{"compound": "TaWRu4Pt2", "space_group": "I4/mmm", "method": "DFT (PBEsol)", "bulk modulus [GPa]": 326}
{"compound": "SnRh5", "space_group": "R32", "method": "DFT (PBEsol)", "bulk modulus [GPa]": 250}